First-principles data

Task: estimate the AM05 result for substitutional tantalum on the tin site (TaSn) in chalcopyrite-type zinc tin antimonide (1/8 substitution) (remark: doubtful: it includes the strain energy of another functional's geometry).
Answer: substitutional energy 2.6 eV

Q: What does PET-OMat-S (machine-learned potential) give for Cd2Mg5ZnTe8 (Amm2)?
A: The bulk modulus B is 35 GPa.

Task: estimate the optB88-vdW result for neutral interstitial carbon (C(i)) in AgMg3Rh (#63) (30-atom cell, μi = μi(pure element)) (remark: doubtful: it includes the strain energy of another functional's geometry).
Answer: formation energy 1.9 eV

Q: What does MACE-MPA-0 (machine-learned potential) give for substitutional molybdenum on the tantalum site (MoTa) in GaSbTa6 (#200) (1/24 substitution)?
A: The substitutional energy is -0.2 eV.